Simulation summary

compound  system  theory  remark  dissolution energy of bixbyite Gd2O3 with displaced host cations forming monoclinic ZrO2 [eV per Gd]
isolated slab with 6 metal-atom layers built from bulk ferroelectric Pca21 ZrO2 in the (111) orientation  polar axis c, 1 × (OH⁻ on +P face, H⁺ on −P face) per 46 Å² cell, 2 Gd on Zr sites and 1 O vacancy per cell, dopants in the central cation layers  LDA on r²SCAN+rVV10 geometries  not checked against measurements; the doped film is only metastable  0.045